{"formula": "ScAl₇N₈", "sg": "Cm", "case": "Moᵢ, alloy with ordered site occupancies", "xc": "r2SCAN", "remark": "the spin is unsure; a lower state may be missing", "number of unpaired electrons in the +5 charge state": 1, "number of unpaired electrons in the +3 charge state": 3, "number of unpaired electrons in the +2 charge state": 2, "number of unpaired electrons in the +1 charge state": 1, "number of unpaired electrons in the 0 charge state": 0.0, "local magnetic moment on the Mo atom in charge state +5, within its PAW sphere [μB]": 0.67}
{"formula": "wurtzite AlN with B on 12.5% of the cation sites and La on 12.5% of the cation sites", "case": "stress-free, one quasi-random Al36B6La6N48 cell", "xc": "HSE06", "remark": "this method missed its lab check", "calculated energy gap (counting any defect levels) [eV]": 3.54}
{"formula": "diamond cubic Si", "sg": "Fd3̄m", "case": "nearest-neighbor Sb(Si)–S(Si) pair, charge 0, C3v symmetry, atom: the defect's S, with 3 Si as neighbours", "xc": "PBEsol at r²SCAN's lattice", "local-mode wavenumber in the Einstein approximation (stiffest direction, all other atoms clamped, 64-site cell) [cm⁻¹]": 256}
{"formula": "Si–O bond cleavage in SiF₃-OSi(OH)₂F (a cluster model of SiO₂) by HF₂⁻ in aqueous solution", "case": "3 extra explicit H2O, [etchant] = 1 M, associative pathway", "xc": "PBE0-D3(BJ)/SMD//B3LYP-D4", "remark": "this method missed its lab check", "Gibbs free energy barrier at 25 °C (largest rise from the reactants or any preceding minimum) [kJ mol⁻¹]": 29.3, "common logarithm of the transition-state theory (TST) rate per bond per second in 1 molar etchant at 25 °C": 7.7}
{"formula": "amorphous HfO₂ film surface with an areal OH density of 6.7/nm²", "case": "reaction O-H* + Hf(NMe2)4 → O-Hf(NMe2)3* + HNMe2 (Hf(NMe2)4 = tetrakis(dimethylamido)hafnium) at a full inhibitor layer of ethanethiol (bound by EtSH + OH* → C2H5S* + H2O; 3.3 per nm²), supercell area of 1.19 nm²", "xc": "HSE06-D3(BJ)//r²SCAN+rVV10", "remark": "not checked against measurements; from a constrained structure, not a true saddle; one patch of a glass that a learned potential made", "transition-state energy referenced to the reactants at infinite separation [eV]": 0.10, "E_TS − E_IS, with the adsorbed state as initial state (IS) [eV]": 1.03, "transition-state destabilization by the inhibitor (positive if raised), inhibited minus uninhibited surface at their respective best sites [eV]": 2.15}
{"formula": "polar o-phase (Pca21) ZrO₂ (110) film with 8 layers of metal ions and vacuum on both sides", "case": "polar axis along c, 1 H₂O adsorbed on each surface per 37 Å² cell", "xc": "r²SCAN on r²SCAN+rVV10 geometries", "remark": "the same calculation in r2SCAN+rVV10 missed its lab check", "γ_surf (mean of both faces, relative to the crystal and free H2O at 0 K) [J/m²]": 0.76, "mean H₂O uptake energy per molecule, relative to the adsorbate-free film (negative if downhill) [eV]": -2.084}
{"formula": "pair of bare Cu(111) and, as its reference, amorphous HfO₂ with 6.7 OH/nm²", "case": "initial uptake of HfCl4 after the inhibitor trimethoxy(phenyl)silane (100 Pa; a layer with a one-molecule gap in each cell wherever it stays), P_prec = 10 Pa", "xc": "transition-state theory on optB88-vdW//r²SCAN+rVV10 (no better than guessing on published processes)", "remark": "r2SCAN+rVV10 missed its lab check on sticking probabilities; first steps on ideal surfaces, not a film's selectivity; one patch of a glass that a learned potential made; the limits are for a further step that takes 1 s or no time; this approach missed its lab check on selectivity; uptake on HfO2 is rough", "lower limit of log_10[R_uptake(Cu(111))/R_uptake(HfO₂)] at 150 °C": -8.1, "lower limit of log_10[R_uptake(Cu(111))/R_uptake(HfO₂)] at 250 °C": -9.6, "lower limit of log_10[R_uptake(Cu(111))/R_uptake(HfO₂)] at 350 °C": -10.6, "upper limit of log10 of the uptake rate on Cu(111) over that on HfO₂ at 150 °C": 0.0, "upper limit of log10 of the uptake rate on Cu(111) over that on HfO₂ at 250 °C": 0.0, "upper limit of log10 of the uptake rate on Cu(111) over that on HfO₂ at 350 °C": 0.0}
{"formula": "SiI₃OH adsorbed on Si-terminated t-MoSi₂(112)", "xc": "RPBE//rev-vdW-DF2", "remark": "the same calculation in rev-vdW-DF2 missed its lab check", "adsorbate binding energy (negative = attractive) [eV]": 0.12, "energy of formation from H₂O(g), SiH₄(g), HI(g) and H₂(g) [eV]": -2.30}
{"formula": "β-Si₃N₄", "sg": "P6₃/m", "case": "nearest-neighbor Hᵢ–Ti(Si) pair, charge -2, spin 1/2, about Cs symmetry, nucleus: Si with 4 N at 1.69 to 1.76 Å, 3.28 Å from the atom with the most spin, mean of 2 alike", "xc": "DD-PBE0 on HSE06 geometries", "∫(ρ↑ − ρ↓) dV over the atom's Voronoi cell [electrons]": 0.005}
{"formula": "(101) surface of α-cristobalite SiO₂ with a single-silanol density of 4.9 nm⁻²", "case": "O atom (in H3O3Si; bonded to O and Si) of the adsorbed product of the step O-SiH3* + O3 → O-SiH2(OOOH)* (earlier: SiH3(NiPr2) binds at O-H and loses NiPr2 as HNiPr2), surface coverage 0.61 nm⁻²", "xc": "r²SCAN ΔSCF on r²SCAN+rVV10 geometries", "remark": "not checked against measurements; the product may have lower forms", "O 1s CLS vs. O-bonded O in gas-phase O₃ [eV]": -2.93, "initial-state contribution to the O 1s core-level shift relative to O bonded to O in gas-phase O₃ [eV]": -1.42, "ΔBE_final-state(O 1s) relative to O bonded to O in O₃(g) [eV]": -1.51}
{"formula": "second intermediate in the aqueous cleavage of the Si-N bond of Si(NHSiH3)(OSiH3)(OH)-NHSiH3 (a cluster model of silicon oxynitride) by water (helped by H3PO4)", "case": "3 further explicit waters, etchant at 1 mol/L, associative path; at this point: adduct", "xc": "B3LYP-D4/C-PCM", "internuclear distance of the scissile Si–N bond to the leaving group [Å]": 2.068}
{"formula": "gaseous TaCl5(PH3)⁺", "case": "doublet, in loosely held pieces, cation of: pentachloro(phosphine)tantalum", "xc": "ωB97X-D3(BJ)", "remark": "DFT may falsely share the charge between the ion's pieces", "q_Hirshfeld(Ta) [e]": 0.64, "minimum Hirshfeld charge on a single Cl atom [e]": -0.07, "most positive stockholder (Hirshfeld) charge of any Cl atom [e]": -0.01, "unpaired spin population on tantalum from Hirshfeld analysis": 0.02, "minimum Hirshfeld atomic spin population ρ_s(Cl)": 0.01, "maximum Hirshfeld atomic spin population for Cl": 0.27}
{"formula": "gas-phase ion-pair formation e⁻ + GaMe2(NMe2) → GaMe2⁺ + NMe2⁻ + e⁻", "xc": "PBE0-D3(BJ)//ωB97X-D3(BJ)", "remark": "not checked against measurements", "thermodynamic energy threshold E_thr at 0 K [eV]": 8.78}
{"formula": "aqueous-phase scission by HCl of the Ga–O linkage in the [Ga(OH)₃–OSi(OH)₃]⁻ cluster representing a silicate of gallium", "case": "pathway with the new ligand coordinating to the metal first, 3 additional explicit waters, preformed etchant complex at 1 mol/L", "xc": "ωB97M-V/SMD//B3LYP-D4", "remark": "this method missed its lab check; the vibrations don't confirm a saddle; includes the metal's uptake of water; the metal may hold too few waters; forms with a further bridge, which can be much lower, were left out", "electronic energy of the first saddle point (Ga–Cl bond formation) measured from the separated reactants [kJ mol⁻¹]": -85.6}
{"formula": "the aqueous conversion of [Ti(C2O4)(OH)2(H2O)2] (distorted octahedral, singlet, ligand bound by 2 carboxyl O) to [Ti(C2O4)(OH)2(H2O)] (trigonal bipyramidal, singlet, ligand bound by 2 carboxyl O)", "case": "balanced by liquid water; ligand, in any protonation state: oxalate", "xc": "PBE0-D3(BJ)/SMD//B3LYP-D4 with no outer waters", "remark": "not checked against measurements", "standard ΔG at 25 °C [kJ mol⁻¹]": 11.5}
{"formula": "gas-phase ion-pair formation e⁻ + GaH(NMe3) → GaH⁻ + NMe3⁺ + e⁻", "xc": "PBE0-D3(BJ)//ωB97X-D3(BJ)", "remark": "not checked against measurements", "thermodynamic energy threshold E_thr at 0 K [eV]": 7.97}
{"formula": "indium gallium oxide (amorphous, 3 In per 1 Ga)", "case": "O atom (bonded to 2 In and 1 Ga at 1.84 to 2.13 Å), pristine, quenched model 1", "xc": "LAK on r²SCAN geometries", "remark": "such values missed their lab check; a learned potential made the glass", "¹⁷O QCC (C_Q) [MHz]": 3.64}
{"formula": "Al₃Sc", "sg": "Pm3̄m", "case": "freestanding (110) thin film (t = 0.72 nm), ordered array of 4.2 chlorine adatoms per nm² on the upper face of 5 atomic layers ending in aluminum on both sides", "xc": "r2SCAN", "remark": "this method missed its lab check on elements' work functions", "WF (avg. of top and bottom faces) [eV]": 4.22}
{"formula": "Cu native-oxide surrogate, Cu₂O(100) with 5.6 bridging OH per square nanometer", "case": "reaction [C2H3O2]* + Hf(NMe2)4 → NMe2* + [C2H3O2]Hf(NMe2)3* (Hf(NMe2)4 = tetrakis(dimethylamido)hafnium) at a full inhibitor layer of acetic acid (bound by AcOH + OH* → C2H3O2* + H2O; 5.6 per nm²), supercell area of 1.43 nm²", "xc": "r²SCAN+rVV10", "remark": "not checked against measurements; in the adsorbed product the ligand only bridges to the surface", "E(adsorbed products) − E(separated reactants) [eV]": -0.34}
{"formula": "CH₂OH* → CHOH* + H* on Ru(101̄5)", "xc": "RPBE//rev-vdW-DF2", "transition-state energy relative to the adsorbed reactant [eV]": 0.39}
{"formula": "CoSi₂", "sg": "Fm3̄m", "case": "F substituting for Co in an off-center position", "xc": "r2SCAN", "ΔV_rel, 192-site supercell [Å³]": 7.4, "minimum interatomic distance between the defect atom and Si [Å]": 1.84, "Δr(F), displacement of the defect atom from the site centre [Å]": 1.00, "QTAIM charge of the F defect atom [e]": -1.00}
{"formula": "diffusion of the Al self-interstitial along the Σ3 (111)[1-10] symmetric tilt grain boundary in CsCl-type RuAl", "xc": "PBEsol", "remark": "not checked against measurements; the defect's lowest form includes an antisite, and might come apart; a path might leave an antisite behind", "lowest-direction migration energy relative to bulk [eV]": 1.40, "migration barrier in the easiest direction minus the bulk's, plus the segregation energy [eV]": -2.85}
{"formula": "aqueous cleavage of the Ti-N bond of Ti(OOH)(OH)2-NHTi(OH)3 (a cluster model of titanium nitride in peroxide) by HF2⁻", "case": "microsolvated by 3 extra waters, 1 mol/L etchant, metal binds the entering ligand first", "xc": "r²SCAN-D4/SMD//B3LYP-D4", "remark": "this method missed its lab check; includes the metal's uptake of water; the metal may hold too few waters; forms with a further bridge, which can be much lower, were left out", "G(product complex) − G(separated reactants) at 25 °C [kJ mol⁻¹]": -84.5}
{"formula": "GeF₃-GeH₃ in water", "case": "pre-attack state, target bond denoted by the dash", "xc": "B3LYP-D4/C-PCM", "Ge–Ge(leaving group) distance [Å]": 2.462}